Calculated properties

a free-standing (-111) film of 3 cation layers cut from monoclinic (P21/c) Hf0.5Zr0.5O2, Hf and Zr in alternate planes, bare by r2SCAN+rVV10 (remark: not checked against measurements) → longitudinal surface stress along the 6.73 Å edge of the surface cell (negative if compressive) 3.77 N/m, surface stress component perpendicular to the 6.73 Å axis (positive in tension) 2.26 N/m, magnitude of the shear component of the surface stress along the 6.73 Å axis 0.11 N/m